Task: estimate the PBEsol ΔSCF on r2SCAN geometries result for a pair made of Se on the S site and a missing S atom in molybdenite (MoS2) (No. 194) (2H polytype, at the measured lattice, charge 0, atom: Mo with 4 S at 2.36 to 2.39 Å and 1 Se at 2.51 Å, 2.4 Å from the defect) (remark: such values missed their lab check, which had only other elements).
Answer: change in molybdenum 3d binding energy from its perfect-crystal value -0.21 eV